Computed values

revTPSS predicts that a neutral Cd-site vacancy (V_Cd) (next to 2 S and 2 Se) in Cd₃S₂Se (Imm2) (30-atom supercell, referenced to the pure elements) (remark: doubtful: it includes the strain energy of another functional's geometry) has an energy of formation of 3.12 eV.
GGA-PBE gives a neutral I-site vacancy (V_I) in CsCl-type CsI (Pm-3m) (Cs-rich case, periodic cell with 32 atoms) an energy of formation of 0.35 eV.
DFT-LDA gives a neutral O vacancy (site 4 of 5) in CdZn4O5 (Cm) (30-atom cell, from the pure elements) (remark: doubtful: it includes the strain energy of another functional's geometry) an energy of formation of 4.84 eV.
PET-MAD-S 1.6 (machine-learned potential) predicts that a neutral interstitial B atom (Bᵢ) in cubic Laves phase ZrMo₂ (Zr-rich case, periodic cell with 24 atoms) has an energy of formation of 0.64 eV.
DFT-LDA predicts that a neutral Te interstitial in alpha-GeTe (R3m) (32-atom cell, Ge-rich) (remark: doubtful: it includes the strain energy of another functional's geometry) has an energy of formation of 3.35 eV.
MACE-MPA-0 (machine-learned potential) gives the neutral Ag self-interstitial (Agᵢ) in dhcp Ag (36-atom supercell, referenced to the pure elements) an energy of formation of 3.29 eV.
AM05 gives a neutral Ca vacancy (site 2 of 2) in Ca3PbF8 (P4/mmm) (24-atom cell, from the pure elements) (remark: doubtful: it includes the strain energy of another functional's geometry) an energy of formation of 11.67 eV.
PET-OMAD-S (machine-learned potential) predicts that a neutral Ir antisite on the Mg site (Ir_Mg) in MgIr₂Si (Fm-3m) (32-atom supercell, referenced to the pure elements) has an energy of formation of 2.66 eV.
r2SCAN meta-GGA gives a neutral Ca vacancy in rutile-type CaBr2 (P42/mnm) (24-atom cell, Br-rich) an energy of formation of 2.07 eV.
r2SCAN meta-GGA gives a neutral S vacancy (site 6 of 8) in SnW2MoS8 (P3m1) (36-atom cell, from the pure elements) (remark: doubtful: it includes the strain energy of another functional's geometry) an energy of formation of 3.23 eV.
GGA-PBE gives the neutral Al self-interstitial (Alᵢ) in GaAl₂As₃ (P3m1) (36-atom supercell, referenced to the pure elements) (remark: doubtful) an energy of formation of 2.73 eV.
GGA-PBEsol predicts that a neutral B antisite on the Si site (B_Si) in LiBSiO₄ (I-4) (35-atom supercell, referenced to the pure elements) has an energy of formation of 4.07 eV.
GGA-PBEsol predicts that a neutral I interstitial in Rb2O6IBr (R3m) (30-atom cell, from the pure elements) has an energy of formation of 1.75 eV.
PET-OMAD-S (machine-learned potential) gives a neutral Mo antisite on the Se site (Mo_Se) (next to 3 Ta) in TaMoSe₄ (P-6m2) (24-atom supercell, referenced to the pure elements) (remark: doubtful: it includes the strain energy of another functional's geometry) an energy of formation of 4.37 eV.
GGA-PBEsol predicts that a neutral interstitial Cu atom (Cuᵢ) in thortveitite-type In₂Si₂O₇ (33-atom supercell, referenced to the pure elements) has an energy of formation of 3.33 eV.
MACE-MPA-0 (machine-learned potential) predicts that a neutral Ge-site vacancy (V_Ge) (4-fold site) in ordered Ge₂.₅Si₀.₅N₄ (R-3m) (28-atom supercell, referenced to the pure elements) has an energy of formation of 6.06 eV.
AM05 predicts that a neutral Si antisite on the C site (Si_C) (site 2 of 3) in Si₅C₃Ge₂ (P3m1) (30-atom supercell, referenced to the pure elements) (remark: doubtful: it includes the strain energy of another functional's geometry) has an energy of formation of 0.79 eV.
GGA-PBEsol predicts that a neutral Sb-site vacancy (V_Sb) in NiSbSe (P2₁3) (24-atom supercell, referenced to the pure elements) has an energy of formation of 1.83 eV.
r2SCAN meta-GGA predicts that a neutral Sc antisite on the Al site (Sc_Al) in ScAlO₃ (R3c) (40-atom supercell, referenced to the pure elements) (remark: doubtful: it includes the strain energy of another functional's geometry) has an energy of formation of -0.89 eV.
GGA-PBE predicts that a neutral Mo antisite on the Mg site (Mo_Mg) in MgMo₄Al (C2/m) (36-atom supercell, referenced to the pure elements) (remark: doubtful: it includes the strain energy of another functional's geometry) has an energy of formation of -1.01 eV.
SevenNet-0 (machine-learned potential) gives the neutral Ag self-interstitial (Agᵢ) in tetragonal AgGaS₂ (32-atom supercell, referenced to the pure elements) an energy of formation of 1.24 eV.
MACE-MPA-0 (machine-learned potential) gives a neutral As-site vacancy (V_As) (site 1 of 3) in In₃Ga₃PAs₅ (Pmm2) (24-atom supercell, referenced to the pure elements) an energy of formation of 2.09 eV.
GGA-PBE predicts that a neutral Ti antisite on the Si site (Ti_Si) (site 1 of 2) in TiSiC₂ (P3m1) (32-atom supercell, referenced to the pure elements) has an energy of formation of 0.38 eV.
GGA-PBEsol gives a neutral In vacancy (next to 1 P and 3 Sb) in In5P2AsSb2 (Cm) (30-atom cell, from the pure elements) (remark: doubtful) an energy of formation of 1.77 eV.
PBEsol+D3(BJ) predicts that a neutral Ge-site vacancy (V_Ge) in ordered Si₀.₅Ge₀.₅O₂ (Cmmm) (-2.25% biaxial strain in the (001) plane ({001} in the parent tetragonal cell), 24-atom supercell, referenced to the pure elements) (remark: doubtful: it includes the strain energy of another functional's geometry) has an energy of formation of 11.57 eV.
GGA-PBE predicts that a neutral N-site vacancy (V_N) (site 4 of 4) in alpha-Si₃N₄ (N-rich case, periodic cell with 28 atoms) has an energy of formation of 5.72 eV.
MACE-MPA-0 (machine-learned potential) predicts that a neutral W-site vacancy (V_W) in W₂B (I4/mcm) (W-rich case, periodic cell with 24 atoms) has an energy of formation of 2.94 eV.
WC predicts that a neutral In-site vacancy (V_In) in InN (N-rich case, periodic cell with 36 atoms) (remark: doubtful: it includes the strain energy of another functional's geometry) has an energy of formation of 6.24 eV.
PET-OMat-S (machine-learned potential) predicts that the neutral Hg self-interstitial (Hgᵢ) in KHg₂ (Imma) (K-rich case, periodic cell with 24 atoms) has an energy of formation of 0.84 eV.
GGA-PBEsol gives a neutral Si antisite on the Cr site (Si_Cr) in FeSi-type CrSi (Si-rich case, periodic cell with 32 atoms) an energy of formation of 0.40 eV.
GGA-PBEsol gives a neutral interstitial C atom (Cᵢ) in rock-salt ScN (Fm-3m) (Sc-rich case, periodic cell with 32 atoms) an energy of formation of 5.25 eV.
PET-OMAD-S (machine-learned potential) predicts that a neutral Zn antisite on the Mg site (Zn_Mg) in ordered Mg₀.₂₅Cd₀.₂₅Hg₀.₂₅Zn₀.₂₅Te (I-4) (32-atom supercell, referenced to the pure elements) has an energy of formation of 0.84 eV.